Calculated properties

According to vdW-DF2, Mo(110) with adsorbed Br₂ and no other surface species or termination layer (coverage 0.89 per nm², reacted: split into 2 × Br (on Mo), 1 Br-Br bond opened) (remark: the same calculation in r2SCAN+rVV10 missed its lab check) has an E_ads for reactive adsorption from the gas phase (negative if exothermic) of -4.89 eV.
According to transition-state theory on HSE06-D3(BJ)//r2SCAN+rVV10, the reaction Mo(NtBu)2(NMe2)* + H2 → MoH(NtBu)2* + HNMe2 on methylated amorphous SiO2 (a model of SiOCH), with 2.8 Si-CH3 and 1.4 OH per nm², carrying the product of O-H* + Mo(NtBu)2(NMe2)2 → O-Mo(NtBu)2(NMe2)* + HNMe2 (lateral cell area 1.45 nm², under 10 Pa of gas) (remark: not checked against measurements; one patch of a glass that a learned potential made; the reference surface relaxed to a lower form; the slab may have a lower form) has a log10 of the net rate per site in s⁻¹ at 150 °C, ignoring competing reactions of -12.9, a log10 of the net rate per site in s⁻¹ at 250 °C, ignoring competing reactions of -9.9, a log10 of the net rate per site in s⁻¹ at 350 °C, ignoring competing reactions of -7.9 and a log10 of the net rate per site in s⁻¹ at 450 °C, ignoring competing reactions of -6.5.
According to rev-vdW-DF2//r2SCAN+rVV10, the reaction Mn(NH3)2* + 2 Cl* → Mn vacancy + MnCl2(NH3)2(g) at a top Mn atom (originally bonded to 5 Cl) on MnCl₂ surface with (101̄4) orientation (in-plane supercell area: 1.58 nm2) (remark: not checked against measurements) has a desorption energy of the etching product of 2.18 eV.
At the r2SCAN+rVV10 level, the reaction Mo(cht)(CO)3 → Mo(cht)(CO)2* + CO (Mo(cht)(CO)3 = tricarbonyl(cycloheptatriene)molybdenum) at a full inhibitor layer of aniline (bound by aniline + OH* → C6H6N* + H2O; 4.5 per nm²) on amorphous Al₂O₃ surface bearing 7.2 OH groups per nm² (1.11 nm² periodic slab model) (remark: not checked against measurements; a structure isn't fully relaxed; from a constrained structure, not a true saddle; one patch of a glass that a learned potential made; other bonds change too; the slab has a lower form) shows a transition-state level, with the zero of energy at the separated reactants of 7.84 eV, an activation energy Ea referenced to the adsorbed state of 8.43 eV and a ΔETS, inhibited minus uninhibited surface, each at its best site of 7.64 eV.
At the transition-state theory on optB88-vdW//r2SCAN+rVV10 level, the reaction MoO2Cl2 → MoOCl2* + O* at a full inhibitor layer of ethanol (bound by EtOH → C2H5O* + ½ H2; 5.4 per nm²), less one molecule per cell, on bare Co(0001) (1.47 nm² cell, gas at 10 Pa) (remark: not checked against measurements; its electronic state is in doubt; no saddle was found; the product can fall back, so it assumes a further step that takes 1 s; the products lie above the transition state; the reference layer relaxed to a lower form; with estimated vibrations) shows a log10 of the net rate per site in s⁻¹ at 250 °C, ignoring competing reactions of -11.8, a log10 of the net rate per site in s⁻¹ at 400 °C, ignoring competing reactions of -9.2 and a log10 of the net rate per site in s⁻¹ at 550 °C, ignoring competing reactions of -8.8.
At the PBEsol on rescaled r2SCAN geometries level, interstitial F in Ru2Al3 (I4/mmm) (under 1 bar of F2, if no compound forms) (remark: not checked against measurements) shows a log₁₀ ceq (dissolved F atoms per host atom, T = 400 °C) of -2.4 and a log₁₀ ceq (dissolved F atoms per host atom, T = 800 °C) of -2.8.
At the r2SCAN+rVV10//rev-vdW-DF2 level, CH2C(CH)CH adsorbed on Ru/Si-terminated CsCl-type RuSi(110) (remark: the same calculation in rev-vdW-DF2 missed its lab check) shows a ΔE_form (ref. CH₄(g) and H₂(g)) of 5.45 eV.
According to PBEsol on HSE06 geometries, substitutional B on the Hf site (BHf) in monoclinic HfO₂ (P2₁/c) (charge +1, spin 1, about C1 symmetry, nucleus: B with 3 O at 1.36 to 1.40 Å and 1 Hf at 2.55 Å, part of the defect, 3.08 Å from the atom with the most spin) (remark: a lower, rearranged state exists) has an isotropic hyperfine parameter a for ¹¹B of -0.25 MHz, a dipolar hyperfine coupling T of ¹¹B (A∥ = a_iso + 2T) of -0.22 MHz, an e²qQ/h for ¹¹B of 3.13 MHz and a Voronoi spin population of the atom of -0.001 electrons.
At the rev-vdW-DF2 level, the reaction Al(C2H5)2F* → Al(C2H5)2* + F* on Al/Co-terminated CoAl(110) (remark: this method puts whole depositions too far uphill) shows a surface reaction energy ΔE, each adsorbate in its own cell of 0.63 eV.
According to a collision-limit estimate on r2SCAN-D4//PBE0-D3(BJ), the gas-phase reaction Si(NHEt)(NMe2)3 → Si(NMe2)3 + NHEt (remark: not checked against measurements) has an upper-bound log10 k(p→∞) at 200 °C, with k in s⁻¹ of -23.2, an upper-bound log10 k(p→∞) at 300 °C, with k in s⁻¹ of -15.5 and an upper-bound log10 k(p→∞) at 400 °C, with k in s⁻¹ of -10.1.
At the r2SCAN meta-GGA level, a Ga atom (neighbours O at 1.81, 1.84 and 1.94 Å; H at 1.54 Å; nearest metal In at 2.94 Å; 1.54 Å from the defect) at an O vacancy holding one H (charge -1; as H on metal; the missing O was bonded to 2 In and 1 Ga; nearest metals In at 1.8 Å, Ga at 2.1 Å, In at 2.4 Å, In at 3.5 Å and Ga at 3.5 Å) in amorphous InGaZnO₄ quenched at 270 K/ps (remark: not checked against measurements; a learned potential made the glass; it may ionize in a larger cell; metals trap two of the electrons, and in HSE06 such forms are almost never as stable as charge +1; without the cell's charged background, about 0.2 eV higher per unit of positive charge; with the core hole its sign may differ) shows a ΔEB(Ga 1s, initial state) with respect to the pristine-film Ga average of -0.22 eV and a Ga 1s BE shift (initial state only, same atom, defective minus pristine) of -0.09 eV.
According to ωB97X-D3(BJ), the gas-phase oxidative addition PtCl2(CO) + N2H4 → Pt(NH2)2Cl2(CO) (remark: spin-contaminated) has an entropy of the singlet transition state relative to the separated reactants at 298 K and 1 bar of -176.9 J/(mol K) and a ΔE_ZPE (singlet TS minus separated reactants) of -3.3 kJ mol⁻¹.
According to LAK + Landauer transport, the fcc Cu(111) / fluorite AuAl2(110) junction (lower crystal first, 14:3 ratio of surface cells, max. strain 1.5%, 4° between close-packed directions of adjacent crystals) (remark: the same calculation in r2SCAN missed its lab check on sharp joins of pure metals; an idealized interface) has a RA of 0.659 fΩ m², an average electron reflection coefficient, incident from the bottom Cu of 50.6 %, a mean electron reflection probability for incidence from the upper AuAl₂ of 22.2 % and a conductance per area from the Landauer formula of 0.5522 ×10¹⁵ S/m².
At the r2SCAN-D4//ωB97X-D3(BJ) level, an intermediate in the gas-phase formation of MoH(O)Cl₂ and AlH₂Cl from MoOCl₃ and AlH₃ via ligand exchange (doublet, with both the old and the new bonds) (remark: not checked against measurements) shows a 298 K enthalpy referenced to the isolated reactants of -149.8 kJ mol⁻¹.
According to DFT-LDA, zinc blende AlN doped with 8.33% In on the cation sites (fully relaxed, single Al₄₄In₄N₄₈ SQS) (remark: not checked against measurements) has an energy relative to the wurtzite phase of 44.7 meV per formula unit.
At the r2SCAN+rVV10 level, a surface Co atom (bonded to 7 Si, and to Si of the adsorbate; 0.4 Å below the adsorbate-free surface's top heavy atom) beside intact adsorbed SiH2(NEt2)2 on CoSi₂(111) (bare, Si-Co-Si termination) (at a coverage of 0.91/nm²) (remark: partly dissociated, with a bond stretched by over 18%; at best metastable, as a reacted form is lower) shows a shortest Co–Si bond length of 2.29 angstrom, a d_max(Co–Si) of 2.43 angstrom and a length of the Co-Si bond to the adsorbed species of 2.33 angstrom.
According to HSE06 on r2SCAN geometries, an In atom (bonded to 5 O; to 6 O without the defect; 2.44 Å from the defect) at an O vacancy (charge +2; the missing O was bonded to 1 In and 3 Zn; nearest metals Zn at 2.0 Å, Zn at 2.3 Å, In at 2.4 Å, Zn at 2.6 Å and Zn at 3.3 Å) in a-In–Ga–Zn–O with cation ratio In:Ga:Zn = 1:1:4 (remark: such values missed their lab check, which had only other elements; a learned potential made the glass) has a C_Q (e²qQ/h) of ¹¹⁵In of -407 MHz.
At the RPBE//rev-vdW-DF2 level, an adlayer of (CH3)3CN on Si-terminated Mo3Si(110) (2.03 nm² cell) (remark: not checked against measurements) shows an integral formation energy per adsorbate at 3.4 nm⁻² coverage, vs. CH₄(g), NH₃(g) and H₂(g) of 4.29 eV and an integral formation energy per adsorbate at 3.9 nm⁻² coverage, vs. CH₄(g), NH₃(g) and H₂(g) of 4.69 eV.
According to HSE06 hybrid DFT, Ni4Au2Si7 (C2/m) (r2SCAN structure, axes b < c < a) has a ⟨vF⟩ of 9.91 ×10⁵ m/s.
According to RPBE//PBE0-D3(BJ), the gas-phase reaction OCHCHCO → OCCHCO + H (remark: not checked against measurements) has an enthalpy of reaction at 298 K of 334.2 kJ mol⁻¹.
According to r2SCAN meta-GGA, substitutional Ni on the Si site (NiSi) in sinoite (Si₂N₂O) (lowest-energy structure taken separately for each charge) (remark: the spin is unsure; the supercell may bias an open shell's anisotropy; not checked against measurements) has a lowest eigenvalue of the elastic dipole tensor in charge state 0 (positive for lattice expansion) of 3.2 eV, an intermediate eigenvalue of the elastic dipole tensor in charge state 0 (positive for lattice expansion) of 5.7 eV and a maximum eigenvalue of the elastic dipole tensor Pij for q = 0 (positive = expansive) of 7.7 eV.
According to B2GP-PLYP-D3(BJ)//ωB97X-D3(BJ), dissociative electron attachment to gas-phase CuCl(OH) forming OH⁻ and CuCl (remark: not checked against measurements; the double hybrid and the other functionals disagree) has a thermodynamic threshold (T = 0 K) of 0.08 eV.
According to r2SCAN+rVV10, a single Ir adatom on clean Ge(100)-p(2×2) with buckled dimers (remark: a lower site may have been missed; the adatom is metastable, as it's lower once it enters or rearranges the surface) has an adatom–Ge bond length (shortest) at the most stable site of 2.28 angstrom, an adsorption height at the most stable site, measured from the clean surface's topmost atom of 0.09 angstrom, a net Bader charge at the lowest-energy adsorption site of -0.74 e and an adatom spin moment magnitude (Hirshfeld) at the preferred adsorption site of 0.02 Bohr magnetons.
According to PBEsol ΔSCF on r2SCAN+rVV10 geometries, a Se atom (in HSe, which has no bond to the surface; bonded to H; accepting 4 H bonds from N) of reacted H2Se (split into HSe (with no bond to the surface) and H (on N)) on β-Si₃N₄ (0001) with surface densities of 6.0 nm⁻² for NH₂ and 6.0 nm⁻² for NH (at a coverage of 0.67/nm²) (remark: its lab check passed, but had no case like this; its calibration, in a metal, may not carry over; other products may be lower) has a BE(Se 3d5/2) relative to E_vac of the surface prior to adsorption (single-line experimental calibration) of 56.82 eV.
According to r2SCAN-D4//ωB97X-D3(BJ), gaseous PdH (name: palladium monohydride) (remark: not checked against measurements) has an ionization energy without geometry relaxation of 8.88 eV, an adiabatic ionization energy of 8.85 eV, a vertical electron affinity EA_v of 1.28 eV, an adiabatic electron affinity (AEA) of 1.29 eV and a vertical detachment energy of the anion of 1.28 eV.
At the transition-state theory on RPBE//r2SCAN+rVV10 level, the reaction Ge2H6(g) → GeH3* + GeH3* (dissociative adsorption) at the two atoms of one dimer (bare Si and bare Si) on otherwise H-covered Si(001)-2×1, with one P atom just under the site (2.36 nm² cell) (remark: r2SCAN+rVV10 missed its lab check on barriers; a lower path may exist) shows a log10 of the reaction rate per free site in s⁻¹ from the gas at 1 Torr and 400 °C of -5.1, a log10 of the reaction rate per free site in s⁻¹ from the gas at 1 Torr and 600 °C of -3.3, a log10 of the reaction rate per free site in s⁻¹ from the gas at 1 Torr and 800 °C of -2.2 and a log10 of the reaction rate per free site in s⁻¹ from the gas at 1 Torr and 1000 °C of -1.4.
According to RPBE+D4, Cu(111) under a methylated silica monolayer that faces it with 4 hydroxyl groups per Si8O12 cell (as a model for low-κ dielectrics) (remark: not checked against measurements; an idealized interface; its dispersion energy is unsure) has a work of adhesion of 0.362 J/m^2.
According to r2SCAN+rVV10//rev-vdW-DF2, solid Sn(C5H8NS2)(Me)2Cl (C5H8NS2 has SMILES S=C([S-])N1CCCC1) (P1̄ phase, molecular solid, 2 formula units in each primitive cell) (remark: the same calculation in rev-vdW-DF2 missed its lab check on differences between like compounds) has a static sublimation energy without vibrational contributions of 128.9 kJ mol⁻¹ and a sublimation enthalpy ΔH_sub at 298 K of 123.9 kJ mol⁻¹.
At the ωB97X-D3(BJ) level, the pre-reactive complex for the oxidative addition reaction CuCl + SiH₂Cl₂ → CuH(SiHCl₂)Cl in the gas phase (spin singlet) shows a ΔS(298 K, 1 bar) relative to separated reactants of -134.3 J/(mol K), a r_Cu–Cl (extra reactant–reactant bond) of 2.21 angstrom, a Mayer bond order for the additional inter-reactant Cu-Cl bond of 0.50 and a net Hirshfeld charge on the first reactant moiety of -0.16 e.
According to r2SCAN+rVV10, scandium-doped ZrO₂, antipolar orthorhombic phase (Pbca), 6.25% of cation sites doped, 1.56% of oxygen sites vacant as compensation (in-plane cell vectors of the polar phase's (001) plane scaled by -1% biaxial strain, own orientation of lowest energy, one special quasi-random Zr₃₀Sc₂O₆₃ cell) has an effective CN of Sc of 6.3, an average bond length of Sc of 2.136 angstrom, an effective CN of Zr of 6.8, an average bond length of Zr of 2.140 angstrom, an effective CN of O of 3.4 and an average bond length of O of 2.138 angstrom.
According to rev-vdW-DF2, substitutional As at the Al site 2.1 Å below the Al/Ni-terminated NiAl(110) surface (remark: this method missed its lab check on pure metals) has a substitution energy of As for Al (As referenced to gas-phase AsH₃ minus 3/2 H₂, Al to solid Al) of 0.61 eV and a solute segregation energy (zero at the corresponding site 4.2 Å deep, negative where this site is more stable) of -0.27 eV.
At the transition-state theory on PBEsol with r2SCAN+rVV10's prefactor level, a single Mo adatom on Cu(111) with Ge in a quarter of its top layer (remark: not checked against measurements; the added element's arrangement is assumed; only a scale, as the barrier is under 3 kT) shows a jump rate per path along the easiest diffusion direction at 250 °C of 1.9e+11 s⁻¹ and a jump rate per path along the easiest diffusion direction at 400 °C of 3.2e+11 s⁻¹.